Computed values

r2SCAN+rVV10 gives the tetragonal P42/nmc phase of ZrO$_{2}$ with Mo substituting on 12.5% of the cation sublattice, charge-balanced by vacancies on 6.25% of the cation sites (zero external stress, random alloy modelled by one Zr$_{26}$Mo$_{4}$O$_{64}$ SQS) (remark: the tetragonal cell is distorted, and is tetragonal only on average) an effective coordination number around Mo of 4.6, a mean bond distance of Mo to its bonded neighbours of 1.838 Å, an effective coordination number around Zr of 6.6, a mean bond distance of Zr to its bonded neighbours of 2.147 Å, an effective coordination number around O of 2.8 and a mean bond distance of O to its bonded neighbours of 2.072 Å.